DFT results

* Mg4RhZn in P4/mmm: DFT (PBEsol) volume 17.7 Å³ per atom
* Al2Bi3GaH3Rb3 in R3, #146, +2% uniaxial deformation along [1-100]: r2SCAN meta-GGA (remark: without LO-TO splitting) highest zone-center phonon 1614 cm⁻¹
* CoPdB2 in Amm2: DFT (PBEsol) formation energy -0.16 eV per atom
* MgPdPt4Sb in P4/mmm, #123: DFT (PBEsol) volume 16.6 Å³ per atom
* BaCsHgSb in F-43m, #216: MS2 volume 39.6 Å³ per atom
* AgLaMg2 in F-43m, #216: optPBE-vdW formation energy -0.20 eV per atom
* InNSc in R-3m, #166: rMS-RPBEl (remark: doubtful: it includes the strain energy of another functional's geometry) formation energy -0.81 eV per atom
* Al2SrTe4 in I422, #97, (001) biaxial strain, ε = -0.75%: HSE06 hybrid DFT calculated band gap 2.21 eV
* LaO3Y in P-6m2, #187: SevenNet-l3i5+D3(BJ) (machine-learned potential) volume 20.4 Å³ per atom
* NiTi2W in Immm, #71: DFT (PBEsol) volume 14.2 Å³ per atom
* NOSrY in P4/mmm, #123: SCAN hole mass (harmonic mean over directions) 0.363 m_e
* Cl6Li2Ti in R-3, #148, same cell size and shape as Li2HfCl6: HSE12s calculated band gap 3.82 eV